Simulation summary

Crystal, System, Method, Remark, Quadrupole coupling C_Q of ¹⁷O [MHz], Field-gradient asymmetry η
a-InGaZnO4 at a low density of 5.53 g/cm³, "O atom (bonded to 3 In at 2.03 to 2.10 Å), defect-free, quenched sample 4", r²SCAN, such values missed their lab check; a learned potential made the glass, 3.67, 0.61